{"formula": "Re2Mo2S3Se2Te3", "sg": "No. 8", "xc": "SevenNet-l3i5 (machine-learned potential)", "remark": "doubtful: it includes the strain energy of another functional's geometry", "enthalpy of mixing ΔH_mix from the Cm end members Mo4S3Se2Te3 and Re4S3Se2Te3 [meV/atom]": 7.177}